DFT results

| Crystal | Space group | Functional | Remark | ΔE_f [eV atom⁻¹] |
|---|---|---|---|---|
| Pt3CdO6 | Cmmm | AM05 | doubtful: it includes the strain energy of another functional's geometry | -0.7 |
| trigonal GeBi3SbTe7 | P3m1, trigonal | rVV10 | - | -0.2 |
| Nb2WMoS8 | P3m1 | DFT-LDA | doubtful: it includes the strain energy of another functional's geometry | -1.1 |
| orthorhombic AgMo | Cmmm, orthorhombic | GGA-PBE | doubtful: it includes the strain energy of another functional's geometry | 0.5 |